First-principles data

IrAu3 (space group Pm-3m) by r2SCAN → density 19.53 g/cm³, mean distance to the nearest neighbour 2.866 Å, lattice constant a 4.053 Å, mean distance from the Au site to its 12 nearest neighbours 2.866 Å